Task: estimate the GGA-PBEsol result for a (110)-oriented Cl2 Li1 O4 Sb3 surface [Amm2, #38] (7.5 Å slab).
Answer: computed smallest direct gap 2.806 eV

Q: What does GGA-PBEsol give for a (11-20)-oriented ordered ZnS0.2Se0.6Te0.2 surface [R3m, #160] (4.0 Å slab)?
A: The computed smallest direct gap is 2.511 eV.

Task: estimate the r²SCAN+D3(BJ)+SOC result for a sheet of As1 S2 Sb2 [C2/m, #12] (3-layer).
Answer: computed smallest direct gap 0.862 eV

Task: estimate the HSE06 hybrid DFT result for ordered MgSe0.25Te0.75 [R3m, #160].
Answer: computed smallest direct gap 2.799 eV

Q: What does GGA-PBEsol give for the (11-20) surface of CsGaBiH [P3m1] (9.1 Å film)?
A: The computed smallest direct gap is 1.127 eV.

Q: What does HSE06 hybrid DFT give for a (010)-oriented K1 O1 Tl1 surface [C2/m, #12] (7.2 Å slab)?
A: The computed smallest direct gap is 2.050 eV.

Task: estimate the GGA-PBEsol result for a (100)-oriented Ag1 Bi1 Cl6 Rb2 surface [I4/m, #87] (7.3 Å slab).
Answer: computed smallest direct gap 2.761 eV

Q: What does HSE06 hybrid DFT give for the (100) surface of Na2AgAsS4 [I-4] (10.5 Å film)?
A: The computed smallest direct gap is 2.693 eV.

Q: What does r2SCAN meta-GGA give for a (010)-oriented As4 B1 Ga2 In1 surface [Cm, #8] (5.9 Å slab)?
A: The computed smallest direct gap is 0.457 eV.

Q: What does HSE06 hybrid DFT give for a (11-20) film of Ir1 K1 S2 (approximately 11 Å thick, indexed in the ordered unit cell, with Cs on the outermost K sites)?
A: The computed smallest direct gap is 1.374 eV.

Q: What does HISS give for As1 Au1 Te1 [Pca21, #29]?
A: The computed smallest direct gap is 0.938 eV.

Q: What does HISS give for ordered In0.25Al0.75P0.25As0.75 [R3m, #160]?
A: The computed smallest direct gap is 2.827 eV.

Q: What does HSE06 hybrid DFT give for a (100)-oriented F3 Tl1 surface [Pnma, #62] (8.8 Å slab)?
A: The computed smallest direct gap is 2.865 eV.

Q: What does r2SCAN meta-GGA give for the (100) surface of tetragonal YOCl [P4/nmm] (3.9 Å film)?
A: The computed smallest direct gap is 5.766 eV.

Q: What does HSE12 give for a (110)-oriented ordered Cd0.5Zn0.5Te surface [Pmc21, #26] (3.8 Å slab)?
A: The computed smallest direct gap is 3.019 eV.

Task: estimate the HSE06@PBE result for WMo2Se6 [Cm].
Answer: computed smallest direct gap 1.946 eV

Task: estimate the HISS+SOC result for a (100)-oriented ordered Sn0.5Ge0.5Te surface [Fdd2, #43] (15.1 Å slab).
Answer: computed smallest direct gap 0.620 eV

Task: estimate the HSEsol result for the (110) surface of Cd3HgS4 [Pmn21] (10.8 Å film).
Answer: computed smallest direct gap 2.233 eV

Q: What does GGA-PBEsol give for a (11-20)-oriented As4 Cd1 In4 Se1 surface [R3m, #160] (8.6 Å slab)?
A: The computed smallest direct gap is 0.878 eV.

Task: estimate the WC result for GaAlBAs3 [Cm].
Answer: computed smallest direct gap 0.954 eV

Q: What does GW (G₀W₀@PBE) give for a (100)-oriented Ga1 Se2 Tl1 surface [I4/mcm, #140] (8.0 Å slab)?
A: The computed smallest direct gap is 2.116 eV.

Q: What does HSE06 hybrid DFT give for a (100)-oriented Cd1 I1 Sb1 Se2 surface [C2/m, #12] (13.5 Å slab)?
A: The computed smallest direct gap is 1.280 eV.

Q: What does DFT-LDA give for a (110)-oriented Bi1 Cs1 Na2 surface [Fm-3m, #225] (11.5 Å slab)?
A: The computed smallest direct gap is 0.156 eV.

Q: What does DFT-LDA give for the (110) surface of HgZnSeTe [Pmn21] (7.7 Å film)?
A: The computed smallest direct gap is 1.323 eV.

Q: What does r²SCAN+SOC give for a (110)-oriented F6 Fr2 In1 Na1 surface [Fm-3m, #225] (12.7 Å slab)?
A: The computed smallest direct gap is 5.591 eV.

Q: What does optPBE-vdW give for a (11-20)-oriented Br1 F6 K1 surface [R-3m, #166] (11.5 Å slab)?
A: The computed smallest direct gap is 3.926 eV.

Q: What does r2SCAN meta-GGA give for a (001)-oriented Ca2 Cd1 O3 surface [Immm, #71] (20.0 Å slab)?
A: The computed smallest direct gap is 1.929 eV.

Q: What does rVV10 give for a sheet of Ga1 In1 S2 Se1 [Cmc21, #36] (layer number N = 1)?
A: The computed smallest direct gap is 1.741 eV.

Q: What does HSE12s give for a (100)-oriented Ge1 O4 Ti1 surface [C2/m, #12] (14.0 Å slab)?
A: The computed smallest direct gap is 4.228 eV.

Q: What does r²SCAN+D3(BJ) give for 2H-MoSSe [P63mc]?
A: The computed smallest direct gap is 1.633 eV.

Q: What does r²SCAN+D3(BJ) give for a sheet of HfSe3 [P21/m] (3 layers)?
A: The computed smallest direct gap is 0.874 eV.

Task: estimate the HISS+SOC result for a (110)-oriented Pb7 S2 Se2 Te3 surface [P-1, #2] (8.5 Å slab).
Answer: computed smallest direct gap 1.062 eV